First-principles data

Compound	Symmetry	System	Theory	Remark	Result
Cu4GaSn3Sr2	P-4m2, no. 115	neutral tin vacancy (V_Sn) (5-fold site), 30-atom cell, μ_i = μ_i(pure element)	HSE06	doubtful: it includes the strain energy of another functional's geometry	formation enthalpy 1.68 eV
Mo2GaC MAX phase	P63/mmc	Co substituting for Ga, 1 in 8	r2SCAN	-	DOS near E_F (about ±0.4 eV) 0.583 states/eV per atom; spin polarisation near the Fermi level -9.45 %; net spin magnetic moment per cell 2.752 μ_B; largest on-site spin moment 2.045 μ_B
TaW4Ir5	P4/mmm	(110) surface, 7.8 Å film	v2-sregTM	-	work function Φ 4.85 eV
CdMgTe2	Pmn21, no. 31	(100) slab, 11.4 Å thick	MS2	-	CBM depth below vacuum 3.41 eV
Co4NbW	P-3m1, no. 164	neutral interstitial oxygen (O_i), 36-atom cell, μ_i = μ_i(pure element)	PBEsol	-	formation enthalpy -1.13 eV
Nb7Ru	I4/mmm, no. 139	neutral ruthenium vacancy (V_Ru), simulation box of 32 atoms	HSE06	-	DOS near E_F (about ±0.4 eV) 0.780 states/eV per atom
CaInMg	Pnma, no. 62	-	r2SCAN	-	formation energy -0.41 eV/atom
Hf3S5Se3Ti	Cm, no. 8	atomically thin sheet, 1L	HSE06+D3(BJ)	-	calculated energy band gap 1.28 eV
La8Pt2Ru3	P-1, no. 2	neutral ruthenium vacancy (V_Ru) (7-fold site), 26-atom cell, μ_i = μ_i(pure element)	r2SCAN+SOC	doubtful: it includes the strain energy of another functional's geometry	formation enthalpy 0.72 eV
Au4Ga3InSr2	P-4m2, no. 115	neutral gold vacancy (V_Au) (site 3 of 3), simulation box of 30 atoms	r2SCAN	-	DOS near E_F (about ±0.4 eV) 0.437 states/eV per atom
Al5Co2Ir2Ni	P2/m, no. 10	-	HISS	-	DOS near E_F (about ±0.2 eV) 0.175 states/eV per atom
RuB	P-6m2	Bi substituting for Ru, 1 in 18	r2SCAN+SOC	-	substitution energy E_sub 7.07 eV